BaMg2Ge2 (Fmmm) | HISS | mean density of states in a window of roughly ±0.4 eV centred on E_F: 0.156 states/eV per atom
NiAs-type MgTe | DFT-PBEsol | relative energy vs. the sphalerite-type polymorph: -21.34 meV per atom
BaAlGaPo4 (I222) | DFT-HSE06 | m_e*: 0.24 m0
CuSnF6 (P-1), under uniaxial strain of -3% in the [010] direction | DFT-r2SCAN | lowest zone-centre optic mode frequency (negative when imaginary): 116.1 1/cm
InGa2AlP4 (P-42m), -0.5% biaxial strain in the (001) plane | DD-r²SCANH | calculated lowest direct bandgap: 2.349 eV
In5Ga2N5As2 (R3m), at 3 GPa | DFT-r2SCAN (remark: without LO-TO splitting) | ω_max(Γ): 630 1/cm
LiCaBN2 (I-4m2) | DFT-PBEsol | bulk modulus B_0: 64 GPa
Fe2GaB2 (P2/m) | DFT-HSE06 | average volume per atom: 9.2 Å³/atom
In3GaP2Sb2 (Cm) | PET-OMAD-S (machine-learned potential) | average volume per atom: 28.2 Å³/atom
Sr3NF3 (Pm-3m) | PET-MAD-S 1.6 (machine-learned potential) | lowest zone-centre optic mode frequency (negative when imaginary): 88.49 1/cm | lattice thermal conductivity at room temperature, averaged over x, y and z: 6.352 W/(m·K) | orientation-averaged phonon thermal conductivity at room temperature for isotopically pure material: 6.365 W/(m·K)
TiZr2S2Se4 (C2/m), (010) plane strained biaxially by +1.5% | TM | calculated lowest direct bandgap: 0.281 eV
B2 CoFe, (111) plane strained biaxially by -2% | DFT-PBEsol | magnetic moment per atom: 2.23 μ_B/atom; vs measured: unstrained CoFe (CuZn type, Pm-3m): saturation moment per atom = 2.35 μB (0 K, ordered state)
Ca2MgNP (P4/mmm) | DFT-PBEsol | heat of formation: -1.01 eV atom⁻¹
InAl4SbAs4 (Imm2), (001) plane strained biaxially by +0.5% | DFT-r2SCAN | lattice parameter a: 4.165 Å | lattice parameter b: 4.166 Å | c: 29.16 Å | mass per unit volume: 4.229 g/cc | average distance from each atom to its closest neighbor: 2.515 Å | minimum distance from As to its nearest neighbors: 2.478 Å
Rb3KNa4S4 (I4mm) | MACE-MPA-0 (machine-learned potential) | bulk modulus B_0: 24 GPa
TaPt6Si4 (P-6m2) | DFT-HSE06 | mean density of states in a window of roughly ±0.4 eV centred on E_F: 0.278 states/eV per atom
HfZr3Zn2 (P4mm) | DFT-HSE06 | bulk modulus B_0: 106 GPa
Zr3TiSi4 (Cm) | DFT-HSE06 | heat of formation: -0.95 eV atom⁻¹
La6MoO12 (R-3), +1.5% biaxial strain in the (10-10) plane | DFT-PBEsol | average volume per atom: 15.9 Å³/atom
Ba6MgZnO8 (R32) | DFT-r2SCAN | highest Gamma-point phonon wavenumber of the calculated cell: 649.0 1/cm | enthalpy of mixing ΔH_mix from the R-3c end members Ba3ZnO4 and Ba3MgO4: -0.033 meV per atom
Pt3In4 (Cmmm) | DFT-PBEsol | Debye temperature Θ_D from the average sound velocity: 231.0 K
Mo2SSe3 (P-1) | r²SCAN+rVV10 | heat of formation: -0.71 eV atom⁻¹
KCdP (P4/nmm) | TM | m_e*: 0.13 m0
Ti3Sn (Pm-3n) | DFT-r2SCAN | mean density of states in a window of roughly ±0.2 eV centred on E_F: 1.594 states/eV per atom | Voigt–Reuss–Hill shear modulus: 36.36 GPa | Young's modulus (Voigt–Reuss–Hill average): 99.20 GPa | C11: 213.8 GPa | C12: 75.82 GPa | C44: 22.98 GPa
K3Nb2BiO9 (P-3m1) | vdW-DF3-opt1 | calculated band gap: 1.17 eV
Fr2TlScCl6 (Fm-3m) | DFT-PBEsol | average volume per atom: 32.9 Å³/atom
MgSc2Hf (Cmmm) | r²SCAN+D3(BJ) | average volume per atom: 22.9 Å³/atom
InGeS3 (P-31m) | PET-MAD-S 1.6+D3(BJ) (machine-learned potential) | Voigt–Reuss–Hill shear modulus: 29.51 GPa | Young's modulus (Voigt–Reuss–Hill average): 75.52 GPa | C11: 116.1 GPa | C12: 44.08 GPa | C13: 32.34 GPa | C33: 77.65 GPa
Pb3ZnSTe3 (Amm2) | DFT-r2SCAN | m_e*: 0.24 m0
CuRh2Al (Fm-3m) | PET-OMat-S (machine-learned potential) (remark: without LO-TO splitting) | ω_max(Γ): 291 1/cm
AgIrZn2 (I-4m2) | DFT (LDA) | average volume per atom: 13.9 Å³/atom
ZnSiSbAs (I212121) | PET-MAD-S 1.6 (machine-learned potential) | polycrystalline shear wave velocity: 2.728 km/s | Debye temperature Θ_D from the average sound velocity: 310.6 K